First-principles data

1. glassy Ta2O5, one triplet O2 molecule, at one cell's lowest site, centred 2.51 Å from the nearest atom of the undisturbed glass, closest contact O to O 2.62 Å: r2SCAN on r2SCAN+rVV10 geometries (remark: not checked against measurements; a learned potential made the glass; the search can miss sites where the gas takes an electron or reacts) solution energy E_sol (gas-phase reference, negative = bound) 0.28 eV
2. the gas-phase protolysis MoO2(acac)2 + HCOOH → MoO2(HCOO)(acac) + Hacac, Hacac: acetylacetone (enol), acac: acetylacetonate: PW6B95-D3(BJ)//ωB97X-D3(BJ) (remark: the same calculation in ωB97M-V missed its lab check on activation energies; the saddle lies below the separated products) activation enthalpy at 298 K relative to the separated reactants on the singlet surface -7.6 kJ/mol